## wurtzite ZnO (P63mc, hexagonal), interstitial sodium atom, +1 charge state, 1 × 10²⁰ defects per cm³, excluding scattering by free carriers, isotropic average
PBEsol (partly with r²SCAN force constants) + T-matrix and Boltzmann transport results
remark: the same calculation in r2SCAN missed its lab check on dopants that give free carriers; the defect's scattering is probably a little low
lattice thermal conductivity at 300 K (with only the defect's force-constant change, as if it had no mass): 33.0 W/(m K)

## beta-Si3N4, substitutional gallium on the silicon site, charge state 0, 1 unpaired electron, defect density 1e20 cm⁻³, isotropic average
r²SCAN + T-matrix and Boltzmann transport results
remark: this method missed its lab check; leaves out scattering by the defect's spin or reorientation; may not be converged in the phonon mesh; this method makes the pure crystal's conductivity far too high; sensitive to a small gap between the defect's levels
lattice thermal conductivity at 300 K (with only the defect's mass change): 127 W/(m K)
lattice thermal conductivity at 300 K (with only the defect's force-constant change): 117 W/(m K)

## 3C-SiC (F-43m), Fe on C's site, charge +3, 3 unpaired electrons, Fe relaxed off the site, like an interstitial beside a vacancy, no free-carrier scattering
PBEsol (partly with r²SCAN force constants) + T-matrix and Boltzmann transport results
remark: the same calculation in r2SCAN missed its lab check on dopants that give free carriers; the defect's scattering is probably a little low; leaves out scattering by the defect's spin or reorientation; may not be converged in the phonon mesh; from a small supercell, whose images affect the defect strongly
lattice thermal conductivity at 300 K (1e17 defects/cm³): 480 W/(m K)
lattice thermal conductivity at 300 K (1e18 defects/cm³): 455 W/(m K)
lattice thermal conductivity at 300 K (1e19 defects/cm³): 335 W/(m K)
lattice thermal conductivity at 300 K (1e20 defects/cm³): 160 W/(m K)

## zinc-blende GaAs (F-43m), interstitial Co, charge +1, 2 unpaired electrons, no free-carrier scattering, 1e20 defects/cm³
HSE06 (partly with r²SCAN force constants) + T-matrix and Boltzmann transport results
remark: the same calculation in r2SCAN missed its lab check on dopants that give free carriers; the defect's scattering is probably a little low; leaves out scattering by the defect's spin or reorientation
lattice thermal conductivity at 300 K (with only the defect's force-constant change, as if it had no mass): 39.5 W/(m K)